Calculated properties

At the r2SCAN+SOC level, In4CuAg2 (C2/m) shows a calculated electronic band gap of 0.00 eV. According to HSE06 hybrid DFT, LaPdSn2 (Cmcm) has a calculated electronic band gap of 0.00 eV. According to r2SCAN meta-GGA, the (110) surface of VGaO4 (Cmcm) (4.6 Å thin film) has a calculated electronic band gap of 2.62 eV. According to HSE12, the (11-20) surface of In2ZnIr (P6_3/mmc) (11.1 Å thin film) has a calculated electronic band gap of 0.00 eV. At the HSE06 hybrid DFT level, the (110) surface of LaMg5Ba4 (P4/mmm) (5.9 Å thin film) shows a calculated electronic band gap of 0.00 eV. At the optB86b-vdW level, the (11-20) surface of Co2AgAl4 (R-3m) (7.0 Å film) shows a calculated electronic band gap of 0.00 eV. At the HSE06 hybrid DFT level, the (100) surface of Sn2Rh2Sr (P4/nmm) (4.5 Å thin film) shows a calculated electronic band gap of 0.00 eV. At the B1WC level, PtTeSe4 (P-1) (remark: doubtful) shows a calculated electronic band gap of 0.65 eV. According to PBEsol+DMFT, ScHfRhCo (F-43m) has a calculated electronic band gap of 0.00 eV. At the HSE06 hybrid DFT level, the (110) surface of GaZn2Ag (P4/mmm) (7.2 Å thin film) shows a calculated electronic band gap of 0.00 eV. According to DD-r2SCANH, InAlZnSiN4 (I-4) has a calculated electronic band gap of 3.96 eV. According to HSE06 hybrid DFT, the (110) surface of IrNbTaTi (F-43m) (8.9 Å thin film) has a calculated electronic band gap of 0.00 eV. According to HISS, the (001) surface of Nb4SbSe8 (F-43m) (15.8 Å film) has a calculated electronic band gap of 0.00 eV. According to HSEsol, the (100) surface of In3Se2 (Fdd2) (6.1 Å thin film) has a calculated electronic band gap of 0.00 eV. At the HSE06 hybrid DFT level, VScO3 (R-3) shows a calculated electronic band gap of 2.68 eV. According to HSE06 hybrid DFT, the (11-20) surface of GeSi6C (R3m) (3.7 Å thin film) has a calculated electronic band gap of 1.07 eV.